At the r2SCAN level, the neutral Pt vacancy (V_Pt) in W₂RuPt in I4/mmm, tetragonal (supercell of 32 atoms) shows an average outward breathing displacement of the defect's nearest neighbours of -0.037 angstrom and a maximum change in position of a host atom of 0.048 angstrom. At the PBEsol level, a neutral As-on-Ga antisite (site 2 of 6) in Ga6AlP4As3 in Imm2 (28-atom cell) shows an average outward breathing displacement of the defect's nearest neighbours of 0.118 angstrom and a maximum change in position of a host atom of 0.127 angstrom.